Calculated properties

Formula & Case & Functional & Remark & Result \\
\hline
aqueous-phase H$_{2}$O$_{2}$/HF oxidation of the Si–Si bond in a SiH$_{2}$F-SiH$_{3}$ cluster representing silicon & 3 additional explicit water molecules, 1 M preassociated etchant, single-step oxidation & PBE0-D3(BJ)/SMD//B3LYP-D4 & this method missed its lab check; the change with temperature is unreliable & log10 of the Eyring rate per bond in s⁻¹ (80 °C, 1 mol/L of preassociated etchant) 1.5 \\
the aqueous cleavage of the Si-O bond of Si(CH2CH2CF3)(CH3)2-OSiH3 (a cluster model of a silylated oxide or low-k film) by water & 3 further explicit waters, in pure water, associative path & ωB97M-V/C-PCM//B3LYP-D4 & this method missed its lab check; the change with temperature is unreliable & log10 of the Eyring rate per bond in s⁻¹ (80 °C, in pure water) -10.6; log10 of the Eyring rate per bond in s⁻¹ (160 °C, in pure water) -8.0 \\
reaction of H$_{3}$PO$_{4}$ with Ge(OH)$_{3}$–OGe(OH)$_{3}$ (model compound for GeO$_{2}$) that cleaves the Ge–O linkage in aqueous solution & 4 added explicit waters, c(etchant) = 1 mol/L, along the associative path & r2SCAN-D4/SMD//B3LYP-D4 & this method missed its lab check; the change with temperature is unreliable & log10 of the Eyring rate per bond in s⁻¹ (80 °C, 1 mol/L of etchant) 7.8; log10 of the Eyring rate per bond in s⁻¹ (160 °C, 1 mol/L of etchant) 6.3 \\
aqueous oxidation of the Si-H bond of Si(CH3)3-H (a cluster model of hydrogen-rich SiC or SiCO) by peracetic acid & single-step oxidation in 1 M etchant, 3 extra water molecules treated explicitly & r2SCAN-D4/SMD//B3LYP-D4 & this method missed its lab check; the change with temperature is unreliable; B3LYP-D4 and ωB97M-V disagree, so the saddle may be misplaced & log10 of the Eyring rate per bond in s⁻¹ (80 °C, 1 mol/L of etchant) 1.7 \\